Simulation summary

Within r2SCAN meta-GGA, polar o-ZrO2 co-doped with cation-site Ta (12.5%) and anion-site N (6.25%) (zero stress, single Zr28Ta4O60N4 SQS cell, homogeneous polarization switching with polar and spacer layers interchanged) (remark: the same calculation in r2SCAN+rVV10 missed its lab check; another path to the same state is lower; real films switch at far lower fields) is found to have an intrinsic coercive field from max. dE/dP along the path, forward switching of 9.7 MV/cm and a backward intrinsic coercive field (maximum-slope estimate from the switching path) of 6.3 MV/cm.

polar orthorhombic (Pca21) HfO2 with Si on 6.25% of the cation sites ((001) film at -3% biaxial strain, one quasi-random Hf30Si2O64 cell, uniform polarization reversal with the polar and spacer layers swapping roles) was studied in r2SCAN meta-GGA (remark: the same calculation in r2SCAN+rVV10 missed its lab check; real films switch at far lower fields), where its intrinsic coercive field from max. dE/dP along the path, forward switching equals 18.3 MV/cm and its backward intrinsic coercive field (maximum-slope estimate from the switching path) equals 18.2 MV/cm.